DFT results

La2Si3O9 (space group P63/m) / DFT (r2SCAN) / V/N 14.5 Å³ per atom
orthorhombic magnesium germanium nitride (space group Pna21) / phonons at Γ and the response to a field (r2SCAN) / static dielectric constant ε_s (AMSET input) 8.7 / effective polar phonon energy 93 meV
Ta2CoZn2O8 (space group C2/c) / r2SCAN, quasi-harmonic to first order / mean linear thermal expansion coefficient at 300 K from r2SCAN 2.0 10⁻⁶/K / r²SCAN mean coefficient of linear thermal expansion (CLTE) between 300 and 1000 K 3.2 10⁻⁶/K / thermodynamic Gruneisen parameter γ_th at T = 300 K from the r2SCAN meta-GGA 0.29 / (∂P/∂T)_V at 300 K (r2SCAN) 0.76 MPa/K
NdGeSi (space group Imma) / r2SCAN, from the optical spectrum / ω_p,intra 5.10 eV